{"compound": "MgPSe3", "space_group": "R-3", "system": "sheet, 1 layer", "method": "HSE06+BSE", "ground-state direct-exciton binding energy [eV]": 0.850}
{"compound": "Tl2PtCl5Br", "space_group": "I4mm", "system": "(100) face, 10.4 Å thick", "method": "DFT (r2SCAN)", "surface energy [J/m2]": 0.1}
{"compound": "InSiS3", "space_group": "P-31m", "method": "DFT (LDA)", "formation energy from the elements [eV/atom]": -0.7}
{"compound": "H3OBr", "space_group": "R3m", "system": "two-dimensional crystal, 2-layer", "method": "HSE06+D3", "calculated Eg (direct) [eV]": 5.918}
{"compound": "WPd4Au", "space_group": "Pmmm", "system": "(110) face, 4.5 Å thick", "method": "HSE12", "remark": "doubtful: it includes the strain energy of another functional's geometry", "surface energy [J/m2]": 1.4}
{"compound": "Ca4FeNi2C5", "space_group": "C2/m", "method": "DFT-PBEsol", "remark": "not the ground state", "formation energy from the elements [eV/atom]": -0.1}
{"compound": "Ru3CuAl2", "space_group": "P-3m1", "system": "(10-10) face, 7.3 Å thick", "method": "DFT (r2SCAN)", "average distance from each atom to its closest neighbor [Å]": 2.485, "z_max − z_min of the slab's atomic positions [Å]": 5.804, "minimum atomic pair distance r_min [Å]": 2.444}
{"compound": "Pt2Sn3", "space_group": "P6_3/mmc", "system": "Ag on the Pt site, 25% Ag-doped", "method": "AM05", "DOS near EF (about ±0.4 eV) [states/eV per atom]": 0.352}
{"compound": "La5IrGa2", "space_group": "Pbam", "system": "(100) face, 15.8 Å thick", "method": "DFT-PBEsol", "surface energy [J/m2]": 0.8}
{"compound": "Sr3LiPd3", "space_group": "Cmcm", "method": "optB88-vdW", "remark": "doubtful: it includes the strain energy of another functional's geometry", "formation energy from the elements [eV/atom]": -0.6}
{"compound": "Mg2Zn3S4Te", "space_group": "R3m", "system": "(11-20) face, 7.9 Å thick", "method": "DFT-PBEsol", "surface energy [J/m2]": 0.3}
{"compound": "Cu6Zn", "space_group": "R-3", "system": "Li on the Zn site, 1 of 4 replaced", "method": "HISS", "DOS near EF (about ±0.4 eV) [states/eV per atom]": 0.220}
{"compound": "Ag2Cu5", "space_group": "R-3m", "method": "r²SCAN+D3(BJ)-ATM", "DOS near EF (about ±0.2 eV) [states/eV per atom]": 0.274}
{"compound": "ZrAgAl", "space_group": "I4mm", "system": "(110) face, 10.7 Å thick", "method": "DFT (r2SCAN)", "work function Φ [eV]": 4.0}
{"compound": "In2AlNP2", "space_group": "Imm2", "system": "(010) surface, 7.9 Å film", "method": "DFT (r2SCAN)", "conduction band minimum below the vacuum level [eV]": 4.2}
{"compound": "PdAuAl4", "space_group": "P4/mmm", "system": "(101) face, 10.3 Å thick", "method": "DFT (LDA)", "DOS near EF (about ±0.2 eV) [states/eV per atom]": 0.392}
{"compound": "SrGaSi", "space_group": "P-6m2", "system": "Ni on the Ga site, 1 of 8 replaced", "method": "DFT-PBEsol", "DOS near EF (about ±0.4 eV) [states/eV per atom]": 0.384}
{"compound": "Mg7Sc", "space_group": "Fm-3m", "system": "neutral interstitial Mg, 64-atom host supercell", "method": "hybrid DFT (HSE06)", "DOS near EF (about ±0.4 eV) [states/eV per atom]": 0.571}
{"compound": "NbWSnS6", "space_group": "Cm", "system": "two-dimensional crystal, 1 monolayer", "method": "rVV10", "formation energy from the elements [eV/atom]": -0.6}
{"compound": "ordered CdS0.2Te0.8", "space_group": "Cm", "method": "DFT-PBEsol", "remark": "doubtful: the gap is so narrow that the bands may be inverted", "reciprocal of the direction-averaged inverse hole effective mass [m_0]": 0.117}
{"compound": "AlB2PAs2", "space_group": "Imm2", "system": "Si substituting for As, 1 in 18", "method": "hybrid DFT (HSE06)", "calculated width of the largest electronic gap close to EF [eV]": 1.034, "calculated energy of the lowest unoccupied state relative to the highest occupied state [eV]": 0.000}
{"compound": "Ti2IrSi2", "space_group": "P4/mbm", "system": "Co substituting for Ir, 1 in 8", "method": "DFT (r2SCAN)", "energy of substitution [eV]": 1.1}
{"compound": "Sr6IrRh", "space_group": "Amm2", "method": "rev-vdW-DF2", "DOS near EF (about ±0.4 eV) [states/eV per atom]": 0.600}
{"compound": "HgAlSCl", "space_group": "P3m1", "system": "(11-20) face, 9.1 Å thick", "method": "r²SCAN+D3(BJ)-ATM", "conduction band minimum below the vacuum level [eV]": 3.4}